Calculated properties

4H-SiC, Mg_Si–S_C pair, 4H polytype, charge +1, C3v symmetry, atom: the defect's Mg, with 4 C and 1 S as neighbours; r²SCAN (remark: a nearby empty level may soften the modes too much); ωE (stiffest axis, all other atoms clamped) 438 cm^-1; Einstein wavenumber along the intermediate principal axis (all other atoms fixed) 393 cm^-1; Einstein wavenumber along the softest principal axis (all other atoms fixed) 338 cm^-1
C (Fd-3m), O on C's site, charge -2, Cs but nearly C2v symmetry, atom: the defect's O, with 2 C as neighbours; r²SCAN; ωE (stiffest axis, all other atoms clamped) 959 cm^-1; Einstein wavenumber along the intermediate principal axis (all other atoms fixed) 709 cm^-1; Einstein wavenumber along the softest principal axis (all other atoms fixed) 427 cm^-1
zinc-blende InP (F-43m), O on P's site next to O on P's site, charge 0, C2v symmetry, atom: the other of the defect's two O, with 3 In as neighbours; r²SCAN; ωE (stiffest axis, all other atoms clamped) 384 cm^-1; Einstein wavenumber along the intermediate principal axis (all other atoms fixed) 353 cm^-1; Einstein wavenumber along the softest principal axis (all other atoms fixed) 184 cm^-1
wurtzite GaN (#186), P_N–Be_i pair, charge +2, Cs symmetry, atom: the defect's Be, with 3 N and 6 Ga as neighbours; r²SCAN; ωE (stiffest axis, all other atoms clamped) 695 cm^-1; Einstein wavenumber along the intermediate principal axis (all other atoms fixed) 679 cm^-1; Einstein wavenumber along the softest principal axis (all other atoms fixed) 449 cm^-1
bixbyite Sc2O3, N_O, charge +4, C1 symmetry, atom: the defect's N, with 2 O and 4 Sc as neighbours; r²SCAN; ωE (stiffest axis, all other atoms clamped) 882 cm^-1; Einstein wavenumber along the intermediate principal axis (all other atoms fixed) 751 cm^-1; Einstein wavenumber along the softest principal axis (all other atoms fixed) 238 cm^-1